Computed values

anatase (TiO2) was studied in GGA-PBEsol, where its Hill shear modulus equals 57.92 GPa, its VRH Young's modulus equals 157.8 GPa, its total-energy difference E − E_C2/m equals -1.38 meV atom⁻¹, its polycrystalline Poisson's ratio ν (Hill average) equals 0.363 and its speed of sound (longitudinal, polycrystalline) equals 8.294 km/s. As measured, TiO2 (phase not stated) has a shear modulus of 111.5 GPa (ceramic, pore-free). As measured, TiO2 (rutile, P42/mnm) has a Young's modulus of 293 GPa (isotropic average), a Poisson's ratio of 0.27 (ceramic, fully dense) and a longitudinal speed of sound of 9.2 km/s (single crystal, 298 K, Hill average from single-crystal constants, Brillouin scattering).

Within GGA-PBE, GaSc4In2N7 (space group Imm2, orthorhombic) is found to have an orientationally averaged effective hole mass (harmonic average) of 0.532 m_0.